At the r²SCAN+rVV10 level, CsRhTe2 in #166 shows a theoretical energy gap of 0.8 eV. At the HSE06 level, Cd5Li6Sb4Sn in #82 shows a theoretical energy gap of 0.0 eV. At the DD-RSH-CAM with spin-orbit coupling level, PtGeS in Pca21 shows a theoretical energy gap of 1.2 eV. According to G0W0 with spin-orbit coupling, As5BrSr8 in #82 has a theoretical energy gap of 2.2 eV. At the HSE06 level, B3Ge in #74 shows a theoretical energy gap of 2.3 eV. According to r²SCAN, NbV2O3 in P4/mmm has a theoretical energy gap of 0.0 eV. At the HSE06 level, Cl12ZnZr6 in #148 shows a theoretical energy gap of 1.2 eV. According to HSE06, Ag2Pb2SeTe2 in #166 has a theoretical energy gap of 1.0 eV.